DFT results

compound, case, method, remark, result
the interface of NiGe(010) on Ge(001), -, r2SCAN, an idealized interface; this method failed its lab check, electron barrier 0.35 eV; hole barrier 0.01 eV
NbZn3 deposited on 6H-SiC (0001), -, r²SCAN with HSE06 band edges, this method failed its lab check, electron barrier 0.89 eV; hole barrier 2.02 eV
Si in place of Ga at the interface of TiN(111) on GaN(10-10), 3.03×10¹⁴ per cm², HSE06, another sort of site lies lower; a lone dopant may differ; an idealized interface; the same calculation in r2SCAN failed its lab check on Si and Ge, electron barrier 0.66 eV; hole barrier 2.54 eV
Ni2Si (101) [Pnma] on top of MnTe (0001) [P63/mmc], -, r²SCAN+rVV10 with HSE06 band edges, this method failed a lab check: a barrier's change between two metals on one substrate, electron barrier 0.99 eV; hole barrier 0.07 eV
NiSi deposited on N-terminated diamond (111), -, r²SCAN with HSE06 band edges, this method failed its lab check, electron barrier 0.82 eV; hole barrier 4.47 eV
NbGa3 on InGaAs2(001), -, r²SCAN with HSE06 band edges, this method failed its lab check, electron barrier 0.00 eV; hole barrier 0.52 eV
NiGe on AlGaAs2(001), -, r²SCAN with HSE06 band edges, this method failed a lab check: a barrier's change between two contacts on one III–V crystal; this method failed a lab check: a barrier's change between two nitrides or other such compounds on Si or Ge, electron barrier 0.88 eV; hole barrier 0.86 eV
TiN (001) on a ZnTiO3 (10−14) substrate, -, r²SCAN+rVV10 with HSE06 band edges, -, electron barrier 0.68 eV